DFT results

Compound & Symmetry & Case & Theory & Remark & Result \\
\hline
Hg2Zn4Se3Te3 & P3m1 & - & r²SCAN+rVV10 & - & volume 27.3 A^3/atom \\
NiAgAl$_2$ & #160 & - & PET-OMat-S (machine-learned potential) & - & softest optical mode frequency at q = 0 (negative if unstable) 78.24 1/cm \\
PoO$_2$ & #225 & +3% biaxial strain in the (001) plane, other dimensions held & PET-MAD-S 1.6+D3(BJ) (machine-learned potential) & - & softest optical mode frequency at q = 0 (negative if unstable) -128.7 1/cm \\
SiSe$_2$O$_6$ & #14 & - & GGA-PBEsol & - & volume 12.9 A^3/atom \\
YAl$_3$O$_6$ & #146 & +2.25% uniaxial strain along [0001], other dimensions held & GGA-PBEsol & - & calculated E$_{gap}$ 4.97 eV \\
ordered In$_{0.75}$Al$_{0.25}$P$_{0.25}$As$_{0.75}$ & #160 & - & TM & - & volume 26.0 A^3/atom \\
InB$_3$N$_4$ & #215 & at 3 GPa & TASK & - & calculated minimum direct band gap 4.496 eV \\
ZrSi$_2$C$_3$ & #156 & - & optB88-vdW & - & calculated minimum direct band gap 0.888 eV \\
Hf$_3$RuCd$_2$ & #123 & - & r²SCAN+D3(BJ) & - & density of states within about 0.2 eV of the Fermi energy 0.620 states/eV per atom \\
LaZnAsN & #160 & - & MACE-MPA-0 (machine-learned potential) & doubtful: it relaxed to a cell whose proportions differ from the given one's by over 8% & volume 21.4 A^3/atom \\
Sr$_3$BeN$_2$O & #123 & - & HSE06 & - & softest optical mode frequency at q = 0 (negative if unstable) 81.29 1/cm \\
BaAuSn & #194 & +1.5% biaxial strain in the (11-20) plane & r²SCAN+SOC & - & calculated E$_{gap}$ 0.00 eV \\